Calculated properties

| compound | space group | case | theory | remark | result |
|---|---|---|---|---|---|
| monoclinic hafnia | P21/c | beryllium hopping between interstitial positions, path: the lowest for long-range travel along one line, charge +2 | DFT (r2SCAN) | not checked against measurements | migration energy ΔEm 0.60 eV |
| InGaZnO4 (IGZO) | P2/m | silver hopping between interstitial positions, with its cations ordered, path: the lowest for long-range travel along one line, charge +1 | DFT (PBEsol) | not checked against measurements | migration energy ΔEm 0.36 eV |
| ZrB2 | P6/mmm | Mo migration by the interstitial mechanism | DFT (r2SCAN) | not checked against measurements | in-plane migration barrier, (001) plane 1.71 eV; migration barrier in all three dimensions 1.82 eV; energy cost of the true interstitial over the most stable form, where it replaces a host atom on its site 0.75 eV; direct interstitial hopping barrier (no intermediate substitutional configuration) 0.96 eV |
| α-Al2O3 | R-3c | Be migration by the interstitial mechanism, path: the lowest for long-range travel, charge +2 | hybrid DFT (HSE06) | not checked against measurements | migration energy ΔEm 1.69 eV; migration volume (positive if pressure raises the barrier) 4.2 Å^3; ∂Em/∂ε_biax in the (001) plane, tensile strain positive -277 meV/%; (∂Em/∂ε)_min over orientations, uniaxial stress along [100], tension positive -123 meV/%; max. dE_m/dε over orientations (uniaxial stress ∥ [100], tensile ε > 0) -45 meV/% |
| MgO (magnesia) | - | gallium hopping between interstitial positions, path: the lowest for long-range travel, charge +1 | DFT (r2SCAN) | not checked against measurements | migration energy ΔEm 1.35 eV |
| diffusion of the interstitial H in bulk MnP-type NiSi | - | - | DFT (PBEsol) | not checked against measurements | activation barrier for migration 0.33 eV |
| Ti2N (dititanium nitride) | P42/mnm | germanium hopping between interstitial positions | DFT (r2SCAN) | not checked against measurements; a lower, disordered structure isn't counted | diffusion barrier along [001] 0.24 eV; migration barrier in all three dimensions 2.72 eV; E_sol of Ge at the highest saddle point (μ_Ge = E_bulk) 3.81 eV; energy cost of the true interstitial over the most stable form, where it replaces a host atom on its site 0.02 eV; direct interstitial hopping barrier (no intermediate substitutional configuration) 0.22 eV |
| vacant Al site on the Al-terminated (001) facet of Ru2Al3 (structure type Os2Al3) | - | ideal surface with the energetically preferred termination | DFT (PBEsol) | the same calculation in r2SCAN missed its lab check on pure metals' adatoms; uses lower magnetic states in which it wasn't relaxed | migration activation energy 1.42 eV; activation energy for diffusion (formation + migration), stoichiometric crystal at 300 °C 3.22 eV |
| HfN (hafnium mononitride) | Fm-3m | manganese diffusion by exchange with a vacancy, substitutional on the N site, paired with V_N | optB86b-vdW on r²SCAN geometries | not checked against measurements; activation energies built on it missed their lab check | migration barrier in all three dimensions 2.45 eV; highest saddle-point energy for solute jumps, relative to the most stable solute–vacancy pair 1.73 eV |
| Al monovacancy on the mixed Al–Sc termination of L1_2-ordered Al3Sc(111) | - | ideal truncation of the bulk crystal | DFT (PBEsol) | the same calculation in r2SCAN missed its lab check on pure metals' adatoms | migration activation energy 1.21 eV; activation energy for diffusion (formation + migration), stoichiometric crystal at 300 °C 2.28 eV |
| Ti5Si3 (pentatitanium trisilicide) | P63/mcm | copper hopping between interstitial positions | DFT (r2SCAN) | not checked against measurements | diffusion barrier along [001] 0.15 eV; migration barrier in all three dimensions 2.70 eV; E_sol of Cu at the highest saddle point (μ_Cu = E_bulk) 1.54 eV |
| adsorbed Ca atom on the mixed Ca/Si termination of R-3m CaSi2(11-20) | - | surface atoms repositioned to the most stable arrangement identified in the cell of the ideal termination | RPBE | the same calculation in r2SCAN missed its lab check on pure metals' adatoms; its lowest form is Si vacancy plus Si adatom plus Ca adatom; a lower path may exist; may include the magnetism of the slab's underside; uses lower magnetic states in which it wasn't relaxed; this form of the face wouldn't be stable in equilibrium | activation energy for migration along [1-10] 0.91 eV; sum of formation and migration energies for diffusion along [1-10], stoichiometric composition at 300 °C 1.41 eV; diffusion barrier along [1-10] measured from the lowest-energy metastable state on the pathway 0.77 eV; transition-state energy relative to the unreconstructed defect for migration along [1-10] 0.87 eV; migration energy perpendicular to [1-10] 1.16 eV; effective diffusion barrier across [1-10], formation energy plus migration barrier, stoichiometric crystal at 300 °C 1.66 eV |